DFT (r2SCAN) predicts that the 96 O atoms in InGaZnO₄ with an amorphous structure (defect-free, quenched sample 7) (remark: not checked against measurements; a learned potential made the glass) has an initial-state contribution to the oxygen 1s binding-energy shift, averaged over the 3 sites bonded to 3 indium and 1 zinc atoms and referenced to the average of all oxygen sites of 0.10 eV, an initial-state contribution to the oxygen 1s binding-energy shift, averaged over the 8 sites bonded to 1 indium and 2 gallium atoms and referenced to the average of all oxygen sites of -0.04 eV, an initial-state ⟨ΔE_B⟩ for O 1s (4 sites coordinated by 1 In, 2 Ga and 1 Zn, relative to ⟨E_B⟩ of all O sites) of 0.23 eV, an initial-state ⟨ΔE_B⟩ for O 1s (10 sites coordinated by 1 In, 1 Ga and 1 Zn, relative to ⟨E_B⟩ of all O sites) of -0.33 eV, an initial-state ⟨ΔE_B⟩ for O 1s (17 sites coordinated by 1 In, 1 Ga and 2 Zn, relative to ⟨E_B⟩ of all O sites) of 0.01 eV and an initial-state contribution to the oxygen 1s binding-energy shift, averaged over the 3 sites bonded to 1 indium and 2 zinc atoms and referenced to the average of all oxygen sites of -0.59 eV.

DFT (r2SCAN) predicts that the 13 non-hydroxyl O atoms (those within 4 Å of the defect) at interstitial H (charge -1; as a hydroxyl; nearest metals Zn at 2.2 Å, Ga at 2.5 Å, Ga at 2.7 Å, In at 2.8 Å and Ga at 3.0 Å) in In-Ga-Zn oxide (amorphous, 1:3:2 metal atomic ratio) (remark: not checked against measurements; a learned potential made the glass; it may ionize in a larger cell; metals trap two of the electrons, and in HSE06 such forms are almost never as stable as charge +1; includes a lasting rearrangement of the glass; without the cell's charged background, about 0.2 eV higher per unit of positive charge) has a mean O 1s ΔBE (initial state, same atoms, defective minus defect-free) of -0.09 eV.

DFT (r2SCAN) gives the 17 O atoms (those within 4 Å of the defect) at an O vacancy holding two H (charge 0; as two H on metals; the missing O was bonded to 1 In, 1 Ga and 2 Zn; nearest metals Zn at 1.9 Å, Ga at 1.9 Å, Zn at 2.2 Å, In at 2.8 Å and Ga at 3.4 Å) in In-Ga-Zn oxide (amorphous, 3:1:2 metal atomic ratio) (remark: not checked against measurements; a learned potential made the glass) a mean O 1s ΔBE (initial state, same atoms, defective minus defect-free) of -0.30 eV.

DFT (r2SCAN) gives the 11 O atoms (those within 4 Å of the defect) at interstitial H (charge -1; as H on metal; nearest metals Zn at 1.7 Å, Zn at 1.8 Å, Zn at 2.6 Å, Zn at 3.3 Å and Zn at 3.3 Å) in amorphous Ga-Zn-O with Ga:Zn = 1:5 (remark: not checked against measurements; a learned potential made the glass; usually not the lowest form at this charge; without the cell's charged background, about 0.2 eV higher per unit of positive charge) a mean O 1s ΔBE (initial state, same atoms, defective minus defect-free) of -0.06 eV.

DFT (r2SCAN) gives the 10 non-hydroxyl O atoms (those within 4 Å of the defect) at interstitial H (charge +1; as a hydroxyl; nearest metals In at 2.6 Å, In at 2.7 Å, Zn at 2.9 Å, In at 2.9 Å and In at 3.1 Å) in amorphous In-Ga-Zn oxide (In:Ga:Zn = 3:1:1) (remark: not checked against measurements; a learned potential made the glass; without the cell's charged background, about 0.2 eV higher per unit of positive charge) a mean O 1s ΔBE (initial state, same atoms, defective minus defect-free) of 0.10 eV.

DFT (r2SCAN) gives the 12 O atoms (those within 4 Å of the defect) at interstitial H (charge -1; as H on metal; nearest metals Ga at 1.9 Å, In at 2.0 Å, Zn at 2.5 Å, In at 3.0 Å and In at 3.1 Å) in amorphous In-Ga-Zn oxide (In:Ga:Zn = 2:1:1) (remark: not checked against measurements; a learned potential made the glass; usually not the lowest form at this charge; without the cell's charged background, about 0.2 eV higher per unit of positive charge) a mean O 1s ΔBE (initial state, same atoms, defective minus defect-free) of -0.21 eV.

DFT (r2SCAN) gives the 12 non-hydroxyl O atoms (those within 4 Å of the defect) at interstitial H (charge -1; as a hydroxyl; nearest metals Zn at 2.4 Å, Zn at 2.5 Å, Zn at 2.6 Å, Zn at 2.8 Å and Ga at 2.8 Å) in amorphous Ga-Zn-O with Ga:Zn = 2:1 (remark: not checked against measurements; a learned potential made the glass; metals trap two of the electrons, and in HSE06 such forms are almost never as stable as charge +1; includes a lasting rearrangement of the glass; without the cell's charged background, about 0.2 eV higher per unit of positive charge) a mean O 1s ΔBE (initial state, same atoms, defective minus defect-free) of 0.00 eV.

DFT (r2SCAN) predicts that the 11 non-hydroxyl O atoms (those within 4 Å of the defect) at interstitial H (charge -1; as a hydroxyl; nearest metals Ga at 2.4 Å, In at 2.8 Å, In at 2.9 Å, In at 3.1 Å and Ga at 3.1 Å) in In-Ga-Zn oxide (amorphous, 3:2:1 metal atomic ratio) (remark: not checked against measurements; a learned potential made the glass; metals trap two of the electrons, and in HSE06 such forms are almost never as stable as charge +1; includes a lasting rearrangement of the glass; without the cell's charged background, about 0.2 eV higher per unit of positive charge) has a mean O 1s ΔBE (initial state, same atoms, defective minus defect-free) of -0.16 eV.

DFT (r2SCAN) predicts that the 84 O atoms in amorphous Ga-Zn-O with Ga:Zn = 1:2 (defect-free, quenched sample 1) (remark: not checked against measurements; a learned potential made the glass) has an initial-state contribution to the oxygen 1s binding-energy shift, averaged over the 14 sites bonded to 2 gallium and 1 zinc atoms and referenced to the average of all oxygen sites of 0.13 eV, an initial-state contribution to the oxygen 1s binding-energy shift, averaged over the 8 sites bonded to 2 gallium and 2 zinc atoms and referenced to the average of all oxygen sites of 0.24 eV, an average initial-state chemical shift in O 1s binding energy for the 4 sites that are 3-fold coordinated by gallium, referenced to the mean over all oxygen sites of 0.27 eV, an initial-state contribution to the oxygen 1s binding-energy shift, averaged over the 19 sites bonded to 1 gallium and 2 zinc atoms and referenced to the average of all oxygen sites of -0.36 eV, an initial-state contribution to the oxygen 1s binding-energy shift, averaged over the 24 sites bonded to 1 gallium and 3 zinc atoms and referenced to the average of all oxygen sites of 0.20 eV and an average initial-state chemical shift in O 1s binding energy for the 3 sites that are 3-fold coordinated by zinc, referenced to the mean over all oxygen sites of -0.69 eV.

DFT (r2SCAN) predicts that the 12 O atoms (those within 4 Å of the defect) at interstitial H (charge -1; as H on metal; nearest metals Ga at 1.5 Å, Ga at 2.1 Å, In at 2.8 Å, Ga at 2.8 Å and In at 2.9 Å) in amorphous In-Ga-O with In:Ga = 1:2 (remark: not checked against measurements; a learned potential made the glass; usually not the lowest form at this charge; without the cell's charged background, about 0.2 eV higher per unit of positive charge) has a mean O 1s ΔBE (initial state, same atoms, defective minus defect-free) of -0.22 eV.

DFT (r2SCAN) gives the 18 non-hydroxyl O atoms (those within 4 Å of the defect) at an O vacancy holding two H (charge +2; as one H on metal and a hydroxyl; the missing O was bonded to 4 In; nearest metals In at 2.1 Å, In at 2.5 Å, In at 2.8 Å, In at 2.9 Å and In at 3.5 Å) in In₂O₃ with an amorphous structure (remark: not checked against measurements; a learned potential made the glass; without the cell's charged background, about 0.2 eV higher per unit of positive charge) a mean O 1s ΔBE (initial state, same atoms, defective minus defect-free) of 0.14 eV.

DFT (r2SCAN) predicts that the 12 non-hydroxyl O atoms (those within 4 Å of the defect) at interstitial H (charge +1; as a hydroxyl; nearest metals Zn at 2.3 Å, In at 2.4 Å, Ga at 2.5 Å, Zn at 2.7 Å and In at 3.0 Å) in In-Ga-Zn oxide (amorphous, 4:2:3 metal atomic ratio) (remark: not checked against measurements; a learned potential made the glass; includes a lasting rearrangement of the glass; without the cell's charged background, about 0.2 eV higher per unit of positive charge) has a mean O 1s ΔBE (initial state, same atoms, defective minus defect-free) of 0.00 eV.

DFT (r2SCAN) predicts that the 12 non-hydroxyl O atoms (those within 4 Å of the defect) at interstitial H (charge +1; as a hydroxyl; nearest metals In at 2.5 Å, In at 2.6 Å, In at 2.6 Å, In at 2.9 Å and In at 3.1 Å) in In-Ga-Zn oxide (amorphous, 10:1:1 metal atomic ratio) (remark: not checked against measurements; a learned potential made the glass; without the cell's charged background, about 0.2 eV higher per unit of positive charge) has a mean O 1s ΔBE (initial state, same atoms, defective minus defect-free) of -0.05 eV.

DFT (r2SCAN) gives the 11 O atoms (those within 4 Å of the defect) at an O vacancy (charge 0; the missing O was bonded to 4 In; nearest metals In at 2.1 Å, In at 2.2 Å, In at 2.6 Å, In at 2.7 Å and Zn at 3.3 Å) in amorphous In-Zn oxide (In:Zn = 5:1) (remark: not checked against measurements; a learned potential made the glass; the structure isn't a minimum in HSE06) a mean O 1s ΔBE (initial state, same atoms, defective minus defect-free) of 0.00 eV.

DFT (r2SCAN) gives the 17 O atoms (those within 4 Å of the defect) at an O vacancy holding two H (charge 0; as two H on metals; the missing O was bonded to 4 Ga; nearest metals Ga at 1.8 Å, Ga at 2.1 Å, Ga at 2.2 Å, Ga at 2.3 Å and Ga at 3.2 Å) in Ga₂O₃ with an amorphous structure (remark: not checked against measurements; a learned potential made the glass) a mean O 1s ΔBE (initial state, same atoms, defective minus defect-free) of 0.06 eV.

PBEsol on HSE06 geometries predicts that the model's 7 O atoms bonded to two La and one Hf in the amorphous La2O3 in a stack of all-amorphous La₂O₃-on-HfO₂ stack (remark: atoms' shifts narrowly missed their lab check; one small model of the interface) has a mean initial-state O 1s binding energy shift relative to the average in the amorphous La₂O₃ interior of 0.34 eV, a lowest initial-state contribution to the oxygen 1s chemical shift from the mean peak position inside the amorphous La₂O₃ of 0.09 eV and a maximum O 1s binding-energy shift in the initial-state approximation, referenced to the mean in the amorphous La₂O₃ interior of 0.54 eV.

DFT (r2SCAN) gives the 12 O atoms (those within 4 Å of the defect) at an O vacancy (charge +2; the missing O was bonded to 4 In; nearest metals In at 2.3 Å, In at 2.3 Å, In at 2.3 Å, In at 2.5 Å and In at 3.3 Å) in amorphous In-Zn-O with In:Zn = 1:1 (remark: not checked against measurements; a learned potential made the glass; the structure isn't a minimum in HSE06; includes a lasting rearrangement of the glass; without the cell's charged background, about 0.2 eV higher per unit of positive charge) a mean O 1s ΔBE (initial state, same atoms, defective minus defect-free) of 0.04 eV.

DFT (r2SCAN) gives the 12 O atoms (those within 4 Å of the defect) at an O vacancy (charge 0; the missing O was bonded to 4 In; nearest metals In at 1.7 Å, In at 1.9 Å, In at 2.1 Å, In at 2.6 Å and Zn at 3.2 Å) in In-Ga-Zn oxide (amorphous, 5:1:3 metal atomic ratio) (remark: not checked against measurements; a learned potential made the glass; it may ionize in a larger cell) a mean O 1s ΔBE (initial state, same atoms, defective minus defect-free) of 0.13 eV.

DFT (r2SCAN) predicts that the 12 non-hydroxyl O atoms (those within 4 Å of the defect) at interstitial H (charge -1; as a hydroxyl; nearest metals Ga at 2.3 Å, Zn at 2.4 Å, Zn at 2.7 Å, Zn at 2.8 Å and In at 3.0 Å) in In-Ga-Zn oxide (amorphous, 1:3:6 metal atomic ratio) (remark: not checked against measurements; a learned potential made the glass; metals trap two of the electrons, and in HSE06 such forms are almost never as stable as charge +1; without the cell's charged background, about 0.2 eV higher per unit of positive charge) has a mean O 1s ΔBE (initial state, same atoms, defective minus defect-free) of 0.17 eV.

DFT (r2SCAN) predicts that the 14 O atoms (those within 4 Å of the defect) at an O vacancy (charge 0; the missing O was bonded to 2 In and 2 Ga; nearest metals In at 2.0 Å, In at 2.0 Å, Ga at 2.1 Å, Ga at 2.5 Å and Ga at 3.1 Å) in amorphous In-Ga-O with In:Ga = 1:5 (remark: not checked against measurements; a learned potential made the glass) has a mean O 1s ΔBE (initial state, same atoms, defective minus defect-free) of -0.02 eV.